DFT results

[r²SCAN+rVV10] SiO2 (amorphous, surface OH: 4.1 nm⁻²), band of the scissor of CH2 bonded to C and Si (one mode per cell) at the reacting site after the step O-H* + Si(nPr)(OMe)3 → O-Si(nPr)(OMe)2* + MeOH, 1.5 nm² supercell (remark: such values missed their lab check in r2SCAN+rVV10; one small patch, and a learned potential made the glass; the product may have lower forms): harmonic vibrational wavenumber ν̃ = 1431 1/cm, harmonic wavenumber after deuteration (H → D) = 1055 1/cm
[rev-vdW-DF2] Si(001)-2×1 surface without adsorbates, band of the Si-B stretch of BH2 bonded to Si (mixed with the motion of the slab's own bonds; one mode per cell) at the reacting site after the step BH3(g) → BH2* + H* (at the two atoms of one dimer (bare Si and bare Si)), 2.4 nm² supercell (remark: the product may have lower forms): harmonic vibrational wavenumber ν̃ = 680 1/cm